non-crystalline In-Ga oxide of metal composition In:Ga = 3:1, In atom (bonded to 6 O; to 5 O without the defect; 3.68 Å from the defect) at interstitial H (charge -1; as H on metal; nearest metals In at 1.9 Å, In at 1.9 Å, In at 2.4 Å, In at 3.1 Å and In at 3.2 Å)
functional: LAK on r²SCAN geometries
remark: such values missed their lab check, which had only other elements; a learned potential made the glass; usually not the lowest form at this charge
C_Q (e²qQ/h) of ¹¹⁵In: 130 MHz

decomposition of SiHCl₃* to SiHCl₂* + Cl* on Co/Si-terminated CoSi(100) preloaded with 1.9 (Cp)/nm², A = 1.56 nm²
functional: harmonic transition-state theory on RPBE//rev-vdW-DF2
remark: DFT didn't follow the whole path; the reactant is unbound in this method, so this means little
log₁₀ of the forward rate constant k_f (s⁻¹) at 200 °C: 6.8
log₁₀ of the forward rate constant k_f (s⁻¹) at 300 °C: 7.7
log₁₀ of the forward rate constant k_f (s⁻¹) at 400 °C: 8.4